Calculated properties

r²SCAN gives gallium niobium fluoride (GaNb2F11) (Ibam, No. 72) a mean Bader charge (Ga) of 1.01 e, a mean Bader charge (Nb) of 3.14 e and a mean Bader charge (F) of -0.66 e.
r²SCAN gives Zr2Fe (I4/mcm) a mean Bader charge (Zr) of 0.73 e and a mean Bader charge (Fe) of -1.46 e.
r²SCAN gives zirconium titanium nickel phosphide (Zr2TiNi4P4) (Pm, No. 6) a mean Bader charge (Zr) of 1.64 e, a mean Bader charge (Ti) of 1.49 e, a mean Bader charge (Ni) of -0.12 e and a mean Bader charge (P) of -1.08 e.
r²SCAN predicts that magnesium palladium telluride (MgPd7Te2) (I4/mmm, No. 139) has a mean Bader charge (Mg) of 1.61 e, a mean Bader charge (Pd) of -0.31 e and a mean Bader charge (Te) of 0.28 e.
r²SCAN gives the La-Cu-Zn compound La3Cu8Zn (P3m1, No. 156) a mean Bader charge (La) of 1.21 e, a mean Bader charge (Cu) of -0.44 e and a mean Bader charge (Zn) of -0.11 e.
r²SCAN predicts that KIO2F2 (Pca2_1, No. 29) has a mean Bader charge (K) of 0.90 e, a mean Bader charge (I) of 2.82 e, a mean Bader charge (O) of -1.14 e and a mean Bader charge (F) of -0.73 e.
r²SCAN predicts that tungsten nickel germanide (WNi12Ge3) (P4/mmm, No. 123) has a mean Bader charge (W) of 0.85 e, a mean Bader charge (Ni) of -0.11 e and a mean Bader charge (Ge) of 0.18 e.
r²SCAN gives thallium zirconium fluoride (Tl3ZrF7) (R3m, No. 160) a mean Bader charge (Tl) of 0.88 e, a mean Bader charge (Zr) of 2.87 e and a mean Bader charge (F) of -0.79 e.